InSnCu2 (P-3m1), (2,2) superlattice by HSE06 => V/N 18.9 Å³ per atom
Ti2CO (P4/mmm) by rMS-RPBEl => V/N 10.0 Å³ per atom
Hf2Cu2SnSiP2 (P-4m2) by PBEsol => V/N 15.6 Å³ per atom
Ta6RhSb (P-4m2), (2,2) superlattice by r2SCAN => V/N 17.7 Å³ per atom